Computed values

With DFT (PBE), we obtain for Fe2ThSi2 (I4/mmm) (non-spin-polarized) a V/N of 15.7 Å3/atom.
With r2SCAN meta-GGA, we obtain for AuPtRh8 (P4/mmm) a V/N of 14.3 Å3/atom.